Compound & Space group & System & Functional & Remark & Result \\
\hline
zircon-type ZrSiO$_4$ & - & Au$_{\mathrm{Si}}$ defect & DD-RSH-CAM & - & minimum Au–O interatomic distance in charge state -2 1.91 angstrom; Au off-site displacement, q = -2 0.69 angstrom; minimum Au–O interatomic distance in charge state -3 1.93 angstrom; Au off-site displacement, q = -3 0.87 angstrom \\
ZnInGaO$_4$ & R3m & Au$_{\mathrm{i}}$ defect & DFT-r2SCAN & the guest may have taken a host atom's site & minimum Au–O interatomic distance in charge state +3 1.98 angstrom \\